Simulation summary

wurtzite MgO with 6 Be for Mg in 16 formula units, lowest arrangement found, stress-free by LDA (remark: not checked against measurements; the rock-salt cell is probably only metastable; the rock-salt cell is far from its ideal form; the wurtzite cell's phonons weren't tested) -> energy relative to the rock-salt phase -75.8 meV per formula unit
wurtzite BaO, fully relaxed by HSE06 on r2SCAN+rVV10 geometries (remark: not checked against measurements; the wurtzite cell's phonons weren't tested) -> energy relative to the rock-salt phase 29.7 meV per formula unit
wurtzite MgO, stress-free by r2SCAN+rVV10 (remark: not checked against measurements; the wurtzite cell's phonons weren't tested) -> energy relative to the rock-salt phase 155.3 meV per formula unit
wurtzite MgO with 5 Be for Mg in 16 formula units, single quasi-random supercell, zero stress by HSE06 on r2SCAN+rVV10 geometries (remark: not checked against measurements; the wurtzite cell's phonons weren't tested) -> energy relative to the rock-salt phase -21.7 meV per formula unit
wurtzite MgO with 2 Be for Mg in 16 formula units, single quasi-random supercell, zero stress by LDA (remark: not checked against measurements; the wurtzite cell's phonons weren't tested) -> energy relative to the rock-salt phase 91.1 meV per formula unit
wurtzite MgO with 4 Be for Mg in 16 formula units, single quasi-random supercell, zero stress by r2SCAN+rVV10 (remark: not checked against measurements; the wurtzite cell's phonons weren't tested) -> energy relative to the rock-salt phase 50.2 meV per formula unit